Calculated properties

[r²SCAN+D3(BJ)] zirconium zinc phosphide Zr6Zn2P [P-62m]: heat of formation = -0.55 eV/atom
[PBEsol+DMFT] Cr3Si-type Mo3Al: largest screened d-shell local moment in the paramagnetic phase = 0.000 μB, largest instantaneous d-electron local moment = 1.755 μB, quasiparticle mass enhancement 1/Z = 1.103
[HSE06 hybrid DFT] zirconium molybdenum nickel silicide ZrMoNiSi3 [Amm2]: theoretical band gap = 0.00 eV
[SevenNet-l3i5 (machine-learned potential)] cadmium scandium oxide CdSc2O4 [P-42m]: lowest zone-center optical phonon frequency (negative if imaginary) = 106.1 cm-1
[r2SCAN meta-GGA] calcium cadmium bromide CaCdBr2 [R-3m]: density = 3.428 g/cm3, mean nearest-neighbor separation = 3.211 Å, cell length a = 4.187 Å, lattice constant c = 29.90 Å, average nearest-neighbor distance at the 12-coordinate Cd site = 4.176 Å
[PET-OMAD-S (machine-learned potential)] sodium indium sulfide NaInS2 [I-42d]: G_VRH = 7.55 GPa, E_VRH = 20.75 GPa, C11 = 55.18 GPa, C12 = 28.00 GPa, C13 = 28.81 GPa, C33 = 23.86 GPa
[PET-OMat-S (machine-learned potential)] molybdenum tantalum niobium carbide MoTa3Nb2C3 [P3m1]: G_VRH = 103.6 GPa, E_VRH = 270.6 GPa, C11 = 414.7 GPa, C12 = 126.6 GPa, C13 = 144.3 GPa, C33 = 425.1 GPa
[HSE06 hybrid DFT] 2H-MoTe2 [P63/mmc], at 3 GPa: theoretical band gap = 0.97 eV; vs observed: MoTe2 (P63/mmc) at ambient pressure: band gap = 1.0 eV (single crystal, resistivity versus temperature)
[HSEsol] SrRh2B2N [I4/mmm], at 2.5 GPa: lowest zone-center optical phonon frequency (negative if imaginary) = 132.2 cm-1
[PET-MAD-S 1.6 (machine-learned potential)] NiAuPb2 [P-3m1], -3.6% biaxial strain in the (10-10) plane: lowest zone-center optical phonon frequency (negative if imaginary) = 71.11 cm-1
[AM05] yttrium aluminum nitride YAlN2 [P2/m]: mean atomic volume = 11.5 Å3/atom
[HSEsol] calcium cadmium oxide CaCd3O4 [Pmmm]: mean atomic volume = 12.8 Å3/atom
[DFT (PBEsol)] LaGa4 [I4/mmm]: ρ × λ parallel to the c axis = 29.13 10⁻¹⁶ Ω m²
[MACE-MPA-0 (machine-learned potential)] CoNiAg4 [P4/mmm], on the lattice of CoNiCu4: lowest zone-center optical phonon frequency (negative if imaginary) = 109.3 cm-1
[HSE06 hybrid DFT] cobalt aluminum silicide Co2AlSi2 [P-3m1], (0001) plane strained biaxially by +1%: lowest zone-center optical phonon frequency (negative if imaginary) = 226.1 cm-1
[DFT (PBEsol)] intermetallic IrRhZnAl [F-43m]: θ_D from elastic constants = 424.1 K